DFT results

O-site N (N_O) (site 4 of 4) in GdBiO3 (space group #8) (x_N = 8.33%) was studied in HSE06, where its calculated gap between filled and empty levels equals 2.505 eV, its net spin moment of the cell equals 29 μB and its largest spin moment on one atom equals 6.926 μB.
Within LDA, In-site Mg (Mg_In) in CuIn2Bi2 (space group #15) (substitution level 1/12) is found to have a density of states within about 0.4 eV of the Fermi level of 0.385 states/eV per atom.
Within HSE12s, I-site Br (Br_I) (next to 2 Mg and 1 Sr) in a sheet of SrMg2I6 (substitution level 1/18) is found to have an ionization potential of 7.26 eV.
Within HSE06, the (100) surface of TaFe2Pt (space group I-4m2) (7.4 Å film) (remark: doubtful: it includes the strain energy of another functional's geometry) is found to have a surface energy of 2.42 J/m².
Mg substituting for Al (site 3 of 3) in MoAl5 (space group P6322) (1 in 40) was studied in MS1, where its density of states within about 0.4 eV of the Fermi level equals 0.192 states/eV per atom.
A neutral Cd-site vacancy (V_Cd) (next to 4 S) in ordered Cd0.5Zn0.5S0.75Te0.25 (space group #6) (32-site supercell) was studied in r2SCAN, where its mean outward shift of the defect site's first shell of neighbours equals -0.066 Å and its largest shift of a host atom equals 0.167 Å.
The (100) surface of FeCo5Ni2 (space group I4/mmm) (5.2 Å film) was studied in HSE06 (remark: doubtful: the cells may be in different spin or electronic states, so their differences needn't come from the stated change), where its density of states within about 0.2 eV of the Fermi level equals 0.182 states/eV per atom and its spin polarisation near the Fermi level equals 22.95 %.
Within r2SCAN, Mo-site Co (Co_Mo) in MoN (molybdenum mononitride) (space group #156) (substitution level 1/18) is found to have a substitution energy of 0.57 eV.